Simulation summary

compound  symmetry  system  measured  theory  remark  result
HfTaMn2  P4/mmm  Zr substituting for Hf, 1 in 8  -  r²SCAN  -  density of states within about 0.4 eV of the Fermi energy 0.754 states/eV per atom; spin polarisation of the electronic states near the Fermi level -49.23 %; net spin magnetization integrated over the cell 4.263 μ_B; highest spin moment of any atom 0.542 μ_B
h-ferrosoferric oxide  Cmcm, orthorhombic  -  Fe3O4 (Fd-3m): ordered moment 3.82 μB (single crystal, for Fe, 298 K, A (tetrahedral) site, 1.2% Ti, room temperature uncertain)  GGA-PBEsol  -  density of states within about 0.4 eV of the Fermi energy 0.544 states/eV per atom; highest spin moment of any atom 3.473 μ_B
rock-salt cadmium(II) selenide  -  -  -  r²SCAN  doubtful: the average over energy may be far from the value at the Fermi level itself, and can even change the other way  density of states within about 0.4 eV of the Fermi energy 0.269 states/eV per atom
Ti2SiAs3  P-4m2  -  -  HSE  -  density of states within about 0.4 eV of the Fermi energy 0.262 states/eV per atom
Ir₅Rh₂Co₇  P3m1, trigonal  platinum substituting for cobalt (site 6 of 7), doped with 14.3% platinum  -  GGA-PBEsol  -  density of states within about 0.4 eV of the Fermi energy 1.244 states/eV per atom; spin polarisation of the electronic states near the Fermi level -8.77 %; highest spin moment of any atom 1.901 μ_B
Cu₂CdSnSe₂Te₂  Fmm2, orthorhombic  silver substituting for copper, site fraction 1/8  -  r2SCAN+rVV10  -  density of states within about 0.4 eV of the Fermi energy 0.114 states/eV per atom
Ga3Al3N4As2  P3m1  neutral N vacancy (site 4 of 4), 36-atom cell  -  HSEsol  -  density of states within about 0.4 eV of the Fermi energy 0.149 states/eV per atom
Sr₂Fe₂OSe₂F₂  I4/mmm, tetragonal  neutral strontium vacancy defect, simulation box of 36 atoms  -  GGA-PBEsol  -  density of states within about 0.4 eV of the Fermi energy 0.572 states/eV per atom; spin polarisation of the electronic states near the Fermi level -10.50 %; net spin magnetization integrated over the cell 27.41 μ_B; highest spin moment of any atom 3.062 μ_B
CoNi₃Al₄  Pmmm, orthorhombic  zinc substituting for aluminum (next to 4 Co and 4 Ni), site fraction 1/16  -  AM05  -  density of states within about 0.4 eV of the Fermi energy 0.517 states/eV per atom
Sc₆PtBi₂  P31m, trigonal  neutral interstitial platinum, simulation box of 27 atoms  -  r²SCAN  -  density of states within about 0.4 eV of the Fermi energy 0.895 states/eV per atom
ordered Sr₀.₃₇₅Ca₀.₆₂₅  Cmmm, orthorhombic  yttrium substituting for strontium (next to 10 Ca and 2 Sr), doped with 16.7% yttrium  -  GGA-PBEsol  -  density of states within about 0.4 eV of the Fermi energy 1.396 states/eV per atom
Ca2Au3Zn6  P31m  -  -  HSE  -  density of states within about 0.4 eV of the Fermi energy 0.345 states/eV per atom